{"compound": "Ta(CH3)2(NH3)Cl2* dissociation into Ta(CH3)(NH3)Cl2* + CH3* on the nitrogen-terminated (10-11) surface of ε-TaN", "method": "RPBE//rev-vdW-DF2", "activation barrier from the adsorbed reactant [eV]": 0.53}